Computed values

At the rev-vdW-DF2 level, O₃PdSr₂(001) surface [Immm] (6.4 Å thin film) shows an ionization energy of 3.14 eV.
At the r²SCAN level, ordered In₀.₂Ga₀.₈P(010) surface [Cm] (5.8 Å thin film) shows a theoretical band gap of 0.74 eV.
According to GGA-PBE, C at the N position (C_N) in HfNZr [Pmn2₁] (25% C doping) has a lattice constant a of 3.308 Å, a lattice constant b of 5.411 Å, a lattice constant c of 5.400 Å, a mean distance from the doped site to its 6 nearest neighbours of 2.284 Å and a change in volume per atom of 1.390 %.
According to GGA-PBE, a neutral vacancy on the Sn sublattice (V_Sn) (site 1 of 2) in Ge₂HfO₁₆SiSn₄ [Fmmm] (24-atom simulation cell) has a mean outward shift of the defect site's first shell of neighbours of 0.102 Å and a largest shift of a host atom of 0.262 Å.
According to r²SCAN, LaPt₃Si [Pmm2] has a density of states within about 0.4 eV of the Fermi level of 0.487 states/eV per atom.
At the GGA-PBE level, BiNa(110) surface [P4/mmm] (9.7 Å thin film) shows a surface energy of 0.27 J/m2.
According to GGA-PBEsol, CaTe₂ [Pa3̄] has a hole mass (harmonic mean over directions) of 0.841 m_e.
At the PET-OMat-S (machine-learned potential) level, Pb at the Na position (Pb_Na) (11-fold site) in Na3As-type Na₃Sb (1 out of 18) shows a substitution energy of 0.93 eV.